When diffusion of the pair of substitutional As and a vacancy on Si sites along the Σ19 (331)[1-10] symmetric tilt grain boundary in diamond-cubic Si (charge 0) is calculated with DD-PBE0 (remark: not checked against measurements; its electronic state is unsure), the energy change on moving the defect from bulk silicon to its segregation site (negative if trapped) is -0.98 eV.